First-principles data

## SiO2(101) (α-cristobalite, 4.9 single silanols/nm²), band of the wag of NH2 bonded to Mo (one mode per cell) at the reacting site after the step O-MoOCl3* + NH3 → O-MoOCl2(NH2)* + HCl (earlier: MoOCl4 binds at O-H and loses Cl as HCl), 1.6 nm² surface cell
DFT-PBEsol results
remark: such values missed their lab check in r2SCAN+rVV10; the product may have lower forms
ω_harm: 845 cm^-1